Simulation summary

## Ti2PtGe2 (space group No. 127)
hybrid DFT (HSE06) results
computed energy gap: 0.00 eV

## La3Pt2NiZnSn2(0 1 0) surface (space group No. 38), 6.5 Å slab
HSEsol results
computed energy gap: 0.00 eV

## Ru2Al3 (space group I4/mmm), (101) surface, 12.0 Å film
DFT-PBEsol results
computed energy gap: 0.00 eV

## Ca2Zn3Al(0 1 0) surface (space group No. 8), 6.7 Å slab
hybrid DFT (HSE06) results
computed energy gap: 0.00 eV